First-principles data

gas-phase dissociation mmp → CH3OCH2C(O)CH3 + CH3, parent molecule: 1-methoxy-2-methyl-2-propoxyl radical by B2GP-PLYP-D3(BJ)//ωB97X-D3(BJ) (remark: not checked against measurements) → ΔE_diss(0 K) 0.08 eV
pseudomorphic 2 ML Cu/Rh(111) by RPBE (remark: the program warned about an electronic state; the added element's arrangement is assumed) → workfunction 4.34 eV
HZO (space group Pc), pair made of a zirconium monovacancy and the hydrogen interstitial (V_Zr–Hᵢ), polar orthorhombic phase, Hf and Zr in alternate (001) planes, charge -3, C1 symmetry, local vibrational mode: the 2nd highest of 2, a bend or wag of H across its bond to O by HSE06 at r2SCAN's lattice → vibrational frequency in the harmonic approximation 860 cm^-1
single N-for-O substitution in an amorphous oxide with cation composition In:Ga:Zn = 4:1:1, defect of charge 0, nitrogen–indium bonds 2.09, 2.13 and 2.15 Å long by r2SCAN (remark: a learned potential made the glass) → atoms-in-molecules (AIM) charge on that nitrogen atom -1.08 e
amorphous SiO₂ surface bearing 4.1 OH groups per nm², reaction Ru(PhEt)(Et-chd) → Ru(PhEt)* + Et-chd (Ru(PhEt)(Et-chd) = (1-ethyl-1,4-cyclohexadiene)(ethylbenzene)ruthenium) at a full inhibitor layer of trimethoxy(propyl)silane (bound by Si(nPr)(OMe)3 + H* → SiC5H13O2* + CH4O; 2.8 per nm²), simulation cell cross-section 1.45 nm² by rev-vdW-DF2//r2SCAN+rVV10 (remark: not checked against measurements; crowded by its periodic images; from a constrained structure, not a true saddle; one patch of a glass that a learned potential made; the slab has a lower form) → activation barrier from the adsorbed state 6.28 eV
interstitial oxygen in amorphous indium zinc oxide (In:Zn = 1:1), Fermi energy at the conduction band edge, ½O₂ reference, site relaxing to an O–O peroxide dimer in the 0 charge state, with Zn at 1.96 Å and In at 2.13 Å on one end, Zn at 1.92 Å and In at 2.35 Å on the other by HSE06 (relaxed in HSE06) (remark: a learned potential made the glass; not checked against measurements, and a related check on crystals missed; one site in one model) → ΔE_f (charge 0) 0.87 eV, ΔE_f (charge -2) -0.63 eV
regular silicon-silicon bond near the interface of SiO₂ on Si₀.₇₅Ge₀.₂₅(001) biaxially strained to match silicon, 1.6 Å into the Si0.75Ge0.25 from interface 1, total charge 0, reaction: Si-Si + NH3 → Si-NH2 + H-Si by RPBE (remark: one path at one site in one model; not checked against measurements) → E_a,rev 1.52 eV
Si-N cleavage reaction in silicon nitride wet etching by aqueous HF₂⁻ (model cluster Si(NH₂)₂F-NHSiH₃), 3 additional explicit H₂O, etchant at 1 mol L⁻¹, associative reaction path by ωB97M-V/SMD//B3LYP-D4 (remark: this method missed its lab check) → Gibbs free energy of the third intermediate (adduct) relative to the separated reactants at 25 °C 1.0 kJ mol⁻¹, G_rel of the 4th TS (H transfer, 25 °C, zero at separated reactants) 15.1 kJ mol⁻¹, free energy ΔG of the fourth reaction intermediate referenced to infinitely separated reactants (adduct, 25 °C) 13.8 kJ mol⁻¹, ΔG(TS5, Si-N breaking) at 25 °C relative to separated reactants 17.0 kJ mol⁻¹, Gibbs free energy change from the separated reactants to the product complex at 25 °C -47.5 kJ mol⁻¹